Calculated properties

crystal; space group; case; lab value; theory; remark; result
CaCoPdGe2; I-4m2, No. 119; -; -; PBEsol; -; bulk modulus 98 GPa
Ti3Sn; Pm-3m, No. 221; -; -; optPBE-vdW; -; density of states within about 0.4 eV of the Fermi level 1.527 states/eV per atom
MnPd2In; Fm-3m; (110) surface, 6.7 Å film; -; PBEsol; -; "density of states within about 0.2 eV of the Fermi level 0.604 states/eV per atom; largest spin moment on one atom 4.145 μB"
C15 ZrMo2; -; substitutional tantalum on the zirconium site (Ta_Zr), substituted fraction x = 1/8; -; LDA; doubtful: it includes the strain energy of another functional's geometry; substitution energy 0.65 eV
Co3Cu2Al2 (11-20) surface; R3m, No. 160; d_slab = 6.5 Å; -; EAM (force field); -; surface energy 1.60 J/m2
Co2Al5; P63/mmc, No. 194; -; formation enthalpy = -70 kcal/mol (298 K); r2SCAN+rVV10; -; formation energy -0.41 eV/atom
LaTa2Ru3; P4/mmm, No. 123; -; -; MS-PBEl; -; density of states within about 0.4 eV of the Fermi level 0.578 states/eV per atom
CoPdGe2Si2; R3m, No. 160; substitutional indium on the silicon site (In_Si) (4-fold site), substituted fraction x = 1/8; -; HSE06; -; substitution energy 0.16 eV
Pd6Al5; C2/m, No. 12; substitutional copper on the palladium site (Cu_Pd) (13-fold site), substituted fraction x = 1/18; -; HSE06; -; density of states within about 0.4 eV of the Fermi level 0.289 states/eV per atom
LaRhSn2; C2/m, No. 12; substitutional barium on the lanthanum site (Ba_La) (14-fold site), substituted fraction x = 1/8; -; PET-OMAD-S (machine-learned potential); -; substitution energy 0.52 eV
Pd2Cu7AlSn2; Imm2, No. 44; -; -; PET-OMat-S (machine-learned potential); -; bulk modulus 120 GPa
IrGa4Al; I4/mcm, No. 140; substitutional lithium on the gallium site (Li_Ga), substituted fraction x = 1/16; -; r2SCAN; -; density of states within about 0.4 eV of the Fermi level 0.332 states/eV per atom